First-principles data

| Crystal | Space group | System | Functional | Remark | Result |
|---|---|---|---|---|---|
| trigonal intermetallic NbMoCoAl₉ | P312, trigonal | substitutional Ga impurity at the Al site (Ga_{Al}) (site 3 of 4), on 1 of 27 sublattice sites | r²SCAN | - | a-axis lattice constant 4.891 Å; unit-cell edge length c 8.694 Å; average distance from the impurity site to the 12 nearest atoms 2.791 Å; relative change in mean atomic volume 0.041 % |
| alpha-GeTe | R3m | Ag substituting for Ge, 1 in 16 | r²SCAN | - | a-axis lattice constant 4.157 Å; unit-cell edge length c 11.17 Å; average distance from the impurity site to the 6 nearest atoms 3.072 Å; relative change in mean atomic volume -0.558 % |
| monoclinic strontium calcium tantalum oxide Sr₂CaTaO₆ | P2₁/c, monoclinic | substitutional La impurity at the Ca site (La_{Ca}), on 1 of 4 sublattice sites | r²SCAN | - | a-axis lattice constant 5.832 Å; b lattice parameter 5.998 Å; unit-cell edge length c 10.13 Å; average distance from the impurity site to the 6 nearest atoms 2.361 Å; relative change in mean atomic volume 1.219 % |
| monoclinic ordered Cd₀.₅Hg₀.₃₇₅Zn₀.₁₂₅S | Pm, monoclinic | - | r²SCAN | - | a-axis lattice constant 10.10 Å; b lattice parameter 4.115 Å; unit-cell edge length c 10.11 Å; ∠(a, c) of the conventional cell 109.3 degrees |
| intermetallic Ca₆PdBi₂ | - | (101̄0) slab, ≈7-Å-thick layer, indices in the ordered crystal's lattice basis | GGA-PBEsol | - | a-axis lattice constant 4.475 Å; b lattice parameter 8.368 Å; average nearest-neighbor distance 3.090 Å; thickness between the outermost atoms 5.593 Å |
| tetragonal intermetallic HfTi₂Ga₂ | P4/mbm, tetragonal | substitutional Hg impurity at the Ga site (Hg_{Ga}), Hg doping level: 12.5% | r²SCAN | doubtful: the cells may differ in a second way, such as a distortion that only some of them made, so their differences needn't come from the stated change | a-axis lattice constant 7.296 Å; unit-cell edge length c 3.264 Å; average distance from the impurity site to the 11 nearest atoms 2.907 Å; relative change in mean atomic volume 1.726 % |
| Bi₂ScSbSe₆ | - | substitutional P impurity at the Se site (P_{Se}) (site 2 of 6) in a sheet, on 1 of 24 sublattice sites | r²SCAN | - | a-axis lattice constant 4.016 Å; b lattice parameter 7.083 Å; thickness between the outermost atoms 6.819 Å; average distance from the impurity site to the 6 nearest atoms 2.881 Å; ΔA_atom/A_atom -0.774 % |
| orthorhombic InBa₃Se₄Br | Fmmm, orthorhombic | substitutional Cl impurity at the Br site (Cl_{Br}), on 1 of 4 sublattice sites | r²SCAN | - | a-axis lattice constant 12.32 Å; b lattice parameter 12.32 Å; unit-cell edge length c 15.10 Å; average distance from the impurity site to the 4 nearest atoms 3.250 Å; relative change in mean atomic volume -0.569 % |
| orthorhombic intermetallic TiTaMo₂Al₈ | Imm2, orthorhombic | - | r²SCAN | - | a-axis lattice constant 3.905 Å; b lattice parameter 7.738 Å; unit-cell edge length c 12.19 Å |
| hexagonal intermetallic La₃NiAl₅ | P6̄2m, hexagonal | substitutional Sn impurity at the Al site (Sn_{Al}) (6-fold site), Sn doping level: 6.67% | r²SCAN | - | a-axis lattice constant 7.269 Å; unit-cell edge length c 4.536 Å; average distance from the impurity site to the 6 nearest atoms 2.951 Å; relative change in mean atomic volume 1.087 % |
| tetragonal AgRb₅O₂S | P4/mmm, tetragonal | - | r²SCAN | - | a-axis lattice constant 5.504 Å; unit-cell edge length c 9.448 Å; calculated density 3.476 g/cm³; average nearest-neighbor distance 2.607 Å; average distance from Rb to its 2 nearest neighbors 2.770 Å |
| hexagonal Nb₃Ta₂CN₄ | P6̄m2, hexagonal | substitutional Se impurity at the N site (Se_{N}) (next to 3 Nb and 3 Ta), on 1 of 16 sublattice sites | r²SCAN | - | a-axis lattice constant 2.994 Å; unit-cell edge length c 14.55 Å; average distance from the impurity site to the 6 nearest atoms 2.407 Å; relative change in mean atomic volume 3.179 % |